Compound & Space group & Case & expt. & Theory & Remark & Result \\
\hline
GaAl$_5$N$_3$P$_3$ & Cm, No. 8 & biaxial ε$_∥$ = -0.5%, (001) plane & - & PBEsol & - & mean electron effective mass 0.27 electron masses \\
ordered Ga$_{0.5}$Al$_{0.5}$P & Cm, No. 8 & biaxial ε$_∥$ = -0.8%, (001) plane & - & PBEsol & - & volume 20 Å³ per atom \\
ordered Ga$_{0.5}$Al$_{0.5}$P$_{0.5}$Sb$_{0.5}$ & R3m, No. 160 & - & - & r²SCAN & - & calculated band gap 0.7 eV \\
RbCa$_2$AsSe & I$\bar{4}$m2, No. 119 & - & - & PBE & doubtful & static dielectric constant 11 \\
CdZnGe2O6 & R3 & - & - & PBEsol & - & formation energy -1.6 eV per atom \\
wurtzite CdSe & P63mc & - & band gap 1.73 eV (wurtzite, at Γ) & PBEsol+D3(BJ) & - & calculated band gap 0.8 eV \\
Ta$_2$O$_5$ (tantalum(V) oxide) & Cmmm, No. 65 & biaxial ε$_∥$ = +4.5%, (001) plane & - & PBE & doubtful & mean electron effective mass 0.43 electron masses \\
ordered Hf$_{0.5}$Ti$_{0.5}$GeSi & F222, No. 22 & biaxial ε$_∥$ = -1.2%, (001) plane & - & r²SCAN & - & volume 16 Å³ per atom \\